| Compound | Symmetry | System | Functional | Remark | Result |
|---|---|---|---|---|---|
| VGe3 | Pm-3n, #223 | - | PBEsol | - | N(E) within ~0.2 eV of EF 0.574 states/eV per atom; spin polarization around the Fermi energy -37.06 %; max. atomic spin moment ms 1.357 μ_B |
| InB4N5 | R3m | - | r2SCAN+rVV10 | - | N(E) within ~0.2 eV of EF 0.164 states/eV per atom |
| PtVGeSi | Pm, #6 | +1.5% biaxial strain in the (001) plane | LDA | - | N(E) within ~0.2 eV of EF 0.653 states/eV per atom |
| Fe7Co | Im-3m | +2.4% biaxial strain in the (001) plane | PBEsol | - | N(E) within ~0.2 eV of EF 0.826 states/eV per atom; spin polarization around the Fermi energy 27.44 %; max. atomic spin moment ms 2.394 μ_B; average in-plane normal stress (+ tensile, − compressive) 7.294 GPa |
| Co2NiAl | I4/mmm | +0.75% shear strain between [100] and [001] | PBEsol | - | N(E) within ~0.2 eV of EF 1.162 states/eV per atom; average Fermi velocity 2.284 10⁵ m/s; spin polarization around the Fermi energy -63.84 %; max. atomic spin moment ms 1.175 μ_B; energy relative to the unstrained structure 0.265 meV atom⁻¹; shear stress 1.030 GPa |
| niobium diantimonide | C2/m, #12 | +0.8% biaxial strain in the (010) plane | r2SCAN | doubtful | N(E) within ~0.2 eV of EF 0.132 states/eV per atom |
| MoReSe4 | P-6m2, #187 | - | rev-vdW-DF2 | - | N(E) within ~0.2 eV of EF 0.620 states/eV per atom |
| TiMoCo4 | F-43m | +1.5% uniaxial strain along [111] | TPSS | - | N(E) within ~0.2 eV of EF 1.735 states/eV per atom |